First-principles data

Compound  Space group  Functional  Remark  Result
magnesium chromium selenide Mg5CrSe6  No. 12  DFT (r2SCAN)  -  largest local spin moment inside an integration sphere 3.56 Bohr magnetons
thallium manganese gallium oxide Tl2MnGaO6  No. 1  DFT (r2SCAN)  -  manganese electric field gradient (Vzz) -2.12 ×10²¹ V/m²; Mn-site field-gradient asymmetry parameter 0.28; modulus of the manganese nuclear quadrupole coupling e²Qq/h 16.9 MHz; position of the highest-frequency peak in the manganese NQR spectrum 5.00 MHz; gallium electric field gradient (Vzz) -5.07 ×10²¹ V/m²; Ga-site field-gradient asymmetry parameter 0.16
K3Dy2HoSe6  C2/m  hybrid DFT (HSE06)  4f levels left out  calculated Eg (direct) 3.26 eV
yttrium rhodium silicide Y4Rh9Si5  No. 166  DFT (r2SCAN)  -  unscreened free-carrier plasma energy ħω_p 3.29 eV; minimum unscreened ħω_p over polarizations 2.31 eV; lowest volume plasmon energy Ep 18.63 eV; Q_LSP (−ε′/ε″) at 633 nm 0.11; solar energy absorption of an opaque layer 39 %; light transmittance τv of a 10 nm layer 24 %
rubidium magnesium uranium telluride RbMgUTe3  No. 11  hybrid DFT (HSE06)  -  calculated electronic band gap 0.89 eV
LiSc(CO3)2  No. 148  DFT (r2SCAN)  -  atomic volume 9.8 A^3/atom
zinc titanium oxide Zn2Ti3O8  No. 12  DFT (r2SCAN)  -  average Bader volume of Zn 10.6 Å^3; average Bader volume of Ti 6.8 Å^3; average Bader volume of O 12.8 Å^3
Hf-Pt-Bi compound Hf2Pt9Bi  No. 123  DFT (r2SCAN)  -  density of states at the Fermi level with spin-orbit coupling 0.26 per eV per atom